Simulation summary

- SiCl2 adsorbed on Mo(111): optB88-vdW//rev-vdW-DF2 (remark: the same calculation in rev-vdW-DF2 missed its lab check on binding energies; some starts fell apart, so it may be short-lived) harmonic free energy of adsorption at 10 Pa (200 °C) -2.11 eV, harmonic free energy of adsorption at 10 Pa (300 °C) -1.86 eV, harmonic free energy of adsorption at 10 Pa (400 °C) -1.60 eV
- Al(C2H5)2F adsorbed on the Al/Co termination of CoAl(110): rev-vdW-DF2 (remark: this method missed its lab check on binding energies; some starts fell apart, so it may be short-lived) harmonic free energy of adsorption at 10 Pa (200 °C) -0.33 eV, harmonic free energy of adsorption at 10 Pa (300 °C) -0.03 eV, harmonic free energy of adsorption at 10 Pa (400 °C) 0.26 eV
- RhCl3 adsorbed on the Al/Rh termination of RhAl(110): rev-vdW-DF2 (remark: this method missed its lab check on binding energies; some starts fell apart, so it may be short-lived) harmonic free energy of adsorption at 10 Pa (200 °C) -3.23 eV, harmonic free energy of adsorption at 10 Pa (300 °C) -2.95 eV, harmonic free energy of adsorption at 10 Pa (400 °C) -2.68 eV
- Ni(CH2CHCH2)Cp adsorbed on Ni-terminated δ-Ni2Si(100) (axes b < a < c): RPBE//rev-vdW-DF2 (remark: the same calculation in rev-vdW-DF2 missed its lab check on binding energies) harmonic free energy of adsorption at 10 Pa (200 °C) 0.13 eV, harmonic free energy of adsorption at 10 Pa (300 °C) 0.43 eV, harmonic free energy of adsorption at 10 Pa (400 °C) 0.73 eV